According to r²SCAN+rVV10 shifted to the HSE06 gap, Br$_{3}$INp in #51 has a refractive index at 589 nm (along a) of 2.07, a refractive index at 589 nm (along b) of 2.27 and a refractive index at 589 nm (along c) of 2.80.